compound; case; functional; remark; result
TS geometry for migration of atomic boron into the CoSi(100) surface terminated by both Co and Si; boron coverage 1.3 nm⁻², connecting the most favorable sites at most 2.15 Å and 2.15–4.3 Å beneath the surface; rev-vdW-DF2; the saddle leads to a state with a displaced host atom; "z(B) − z(top atoms of clean surface) -3.22 angstrom; shortest d(B–Co) 1.97 angstrom; shortest d(B–Si) 1.98 angstrom; Bader effective charge of B -0.99 e"
subsurface interstitial B under the Cu(111) surface; 2.0 B atoms/nm², most stable site up to 2.15 Å deep; rev-vdW-DF2; -; "z(B) − z(top atoms of clean surface) -0.67 angstrom; shortest d(B–Cu) 1.93 angstrom; Bader effective charge of B -0.12 e"
single B-for-Al substitution in the terminating Al plane of Al3Ta(110); -; rev-vdW-DF2; -; "z(B) − z(top atoms of clean surface) -0.54 angstrom; off-center displacement of B 0.54 angstrom; shortest d(B–Al) 2.17 angstrom; shortest d(B–Ta) 2.52 angstrom; Bader effective charge of B -1.63 e; maximum displacement of the host atoms 0.10 angstrom"
B in place of one Co atom 1.9 Å below the ferromagnetic Co(0001) surface; -; rev-vdW-DF2; -; "z(B) − z(top atoms of clean surface) -2.01 angstrom; off-center displacement of B 0.06 angstrom; shortest d(B–Co) 2.34 angstrom; Bader effective charge of B -0.31 e; change in the slab's magnetic moment -2.9 μB; maximum displacement of the host atoms 0.13 angstrom"
B_Si in TiSi(210) (Si/Ti-terminated, site depth 0.7 Å); axes b < c < a; rev-vdW-DF2; -; "z(B) − z(top atoms of clean surface) -1.01 angstrom; off-center displacement of B 0.35 angstrom; shortest d(B–Si) 2.17 angstrom; shortest d(B–Ti) 2.47 angstrom; Bader effective charge of B -1.41 e; maximum displacement of the host atoms 0.24 angstrom"
B substituting for one Ni atom at a depth of 3.8 Å in Si-terminated NiSi2(111); -; rev-vdW-DF2; -; "z(B) − z(top atoms of clean surface) -3.85 angstrom; off-center displacement of B 0.04 angstrom; shortest d(B–Si) 2.25 angstrom; Bader effective charge of B -0.98 e; maximum displacement of the host atoms 0.13 angstrom"
B in place of one Ru atom in the top plane of the Ru(10-11) surface; -; rev-vdW-DF2; -; "z(B) − z(top atoms of clean surface) -0.48 angstrom; off-center displacement of B 0.48 angstrom; shortest d(B–Ru) 2.16 angstrom; Bader effective charge of B -0.21 e; maximum displacement of the host atoms 0.11 angstrom"
B in place of one N atom 0.8 Å below the N-terminated ε-TaN(10-11) surface; -; rev-vdW-DF2; -; "z(B) − z(top atoms of clean surface) -0.53 angstrom; off-center displacement of B 0.36 angstrom; shortest d(B–Ta) 2.17 angstrom; Bader effective charge of B -1.23 e; maximum displacement of the host atoms 0.18 angstrom"
transition state for diffusion of B into the Si-terminated C54-TiSi2(111) surface; axes a < b < c, 1.5 B atoms/nm², between its most stable site on the surface and that up to 2.15 Å deep; rev-vdW-DF2; the clean surface is partly reconstructed; "z(B) − z(top atoms of clean surface) -0.38 angstrom; shortest d(B–Si) 1.99 angstrom; shortest d(B–Ti) 2.17 angstrom; Bader effective charge of B -1.39 e"
atomic B on the Ru/Si-terminated CsCl-type RuSi(110) surface; 1.4 boron atoms per square nanometre, energetically most favourable site; rev-vdW-DF2; -; "z(B) − z(top atoms of clean surface) 0.14 angstrom; shortest d(B–Si) 1.93 angstrom; shortest d(B–Ru) 2.13 angstrom; Bader effective charge of B -1.11 e"
B_Si in ZrSi2(021) (Si termination, depth 5.6 Å); axes c < a < b; rev-vdW-DF2; -; "z(B) − z(top atoms of clean surface) -5.54 angstrom; off-center displacement of B 0.28 angstrom; shortest d(B–Si) 2.10 angstrom; Bader effective charge of B -1.39 e; maximum displacement of the host atoms 0.22 angstrom"
substitutional B at a lattice site 2.2 Å below the stepped Rh(211) surface; boron relaxes away from the ideal site; rev-vdW-DF2; -; "z(B) − z(top atoms of clean surface) -0.85 angstrom; off-center displacement of B 1.64 angstrom; shortest d(B–Rh) 1.98 angstrom; Bader effective charge of B 0.43 e; maximum displacement of the host atoms 0.14 angstrom"
B in place of one Si atom 0.5 Å below the Si-terminated tetragonal WSi2(112) surface; -; rev-vdW-DF2; -; "z(B) − z(top atoms of clean surface) -0.80 angstrom; off-center displacement of B 0.36 angstrom; shortest d(B–Si) 2.18 angstrom; shortest d(B–W) 2.34 angstrom; Bader effective charge of B -0.90 e; maximum displacement of the host atoms 0.75 angstrom"
B in place of one Mo atom 3.1 Å below the Si-terminated tetragonal MoSi2(112) surface; B relaxes off the site; rev-vdW-DF2; "a host atom moved far off its site; metastable, as the impurity lies lower away from the site"; "z(B) − z(top atoms of clean surface) -3.75 angstrom; off-center displacement of B 0.86 angstrom; shortest d(B–Si) 2.01 angstrom; shortest d(B–Mo) 2.43 angstrom; Bader effective charge of B -1.22 e; maximum displacement of the host atoms 1.35 angstrom"
Al/Co-terminated (110) face of CoAl with one boron atom substituted at a top-layer aluminum site; -; rev-vdW-DF2; -; "z(B) − z(top atoms of clean surface) -0.52 angstrom; off-center displacement of B 0.52 angstrom; shortest d(B–Co) 2.12 angstrom; Bader effective charge of B -0.35 e; maximum displacement of the host atoms 0.25 angstrom"
B in place of one Ni atom 0.2 Å below the Al/Ni-terminated NiAl(110) surface; -; rev-vdW-DF2; -; "z(B) − z(top atoms of clean surface) -0.36 angstrom; off-center displacement of B 0.75 angstrom; shortest d(B–Ni) 2.13 angstrom; shortest d(B–Al) 2.18 angstrom; Bader effective charge of B -1.57 e; maximum displacement of the host atoms 0.40 angstrom"
B_ad on TaSi2(10-12) (Si termination); 1.0 boron atoms per square nanometre, energetically most favourable site; rev-vdW-DF2; -; "z(B) − z(top atoms of clean surface) -0.32 angstrom; shortest d(B–Si) 1.98 angstrom; Bader effective charge of B -1.62 e"
Co/Si-terminated (110) face of CoSi2 with one boron atom substituted at a top-layer cobalt site; -; rev-vdW-DF2; -; "z(B) − z(top atoms of clean surface) -0.20 angstrom; off-center displacement of B 0.20 angstrom; shortest d(B–Si) 2.18 angstrom; Bader effective charge of B -1.34 e; maximum displacement of the host atoms 0.11 angstrom"
transition state for B diffusion into Pt(111); 2.1 boron atoms nm⁻², on the path linking the energetically preferred surface and subsurface (to 2.15 Å depth) positions; rev-vdW-DF2; -; "z(B) − z(top atoms of clean surface) 0.18 angstrom; shortest d(B–Pt) 2.01 angstrom; Bader effective charge of B 0.66 e"